Formula & Symmetry & System & Functional & Remark & Formation enthalpy [eV] \\
\hline
MoW$_2$GeSi$_5$ & I4mm, No. 107 & Mo$_{Si}^{0}$ defect (site 3 of 5), 36-atom supercell, referenced to the pure elements & r²SCAN & doubtful: it includes the strain energy of another functional's geometry & 3.62 \\
Ni3Zn2O8 & P63mc & neutral Zn vacancy (6-fold site), 26-atom cell, from the pure elements & WC & doubtful: it includes the strain energy of another functional's geometry & 5.49 \\
normal spinel Al$_2$MgO$_4$ & - & V$_{Al}^{0}$ defect, 28-atom supercell, referenced to the pure elements & GGA-PBE & - & 11.64 \\
HfZr2TiSi4 & Pm & neutral Hf vacancy, 32-atom cell, from the pure elements & PET-OMAD-S (machine-learned potential) & - & 3.50 \\